{"compound": "Nb2GaTe4", "space_group": "C2/m", "method": "r²SCAN+rVV10", "mean interband ε2 from 800 to 2500 nm": 14}